First-principles data

HSE06 on r²SCAN geometries run on Ga2O3 (amorphous), Ga atom (bonded to 5 O; 2.85 Å from the defect) at interstitial H (charge -1; as a hydroxyl; nearest metals Ga at 2.4 Å, Ga at 2.4 Å, Ga at 2.6 Å, Ga at 2.6 Å and Ga at 2.6 Å) (remark: such values missed their lab check; a learned potential made the glass; metals trap two of the electrons; includes a lasting rearrangement of the glass; the sign means little, as η is near 1) finished: nuclear quadrupole coupling constant C_Q of ⁷¹Ga = 8.7 MHz
r2SCAN run on a-Ga-Zn-O (cation ratio Ga:Zn = 5:1), Ga atom (bonded to 4 O; 2.11 Å from the defect) at an O vacancy holding one H (charge +1; as H on metal; the missing O was bonded to 3 Ga; nearest metals Ga at 1.8 Å, Ga at 2.1 Å, Ga at 2.9 Å, Ga at 3.1 Å and Ga at 3.7 Å) (remark: such values missed their lab check; a learned potential made the glass; includes a lasting rearrangement of the glass) finished: nuclear quadrupole coupling constant C_Q of ⁷¹Ga = 31.6 MHz, asymmetry parameter η of the electric field gradient tensor = 0.61
r²SCAN with semicore states run on a-In-Ga-O (cation ratio In:Ga = 1:5), Ga atom (bonded to 4 O at 1.84 to 1.87 Å), pristine structure from quench run 7 (remark: such values missed their lab check; a learned potential made the glass) finished: nuclear quadrupole coupling constant C_Q of ⁷¹Ga = -12.0 MHz
LAK on r²SCAN geometries run on a-Ga-Zn-O (cation ratio Ga:Zn = 1:1), Ga atom (bonded to 4 O at 1.81 to 1.97 Å), pristine structure from quench run 8 (remark: such values missed their lab check; a learned potential made the glass) finished: nuclear quadrupole coupling constant C_Q of ⁷¹Ga = -20.4 MHz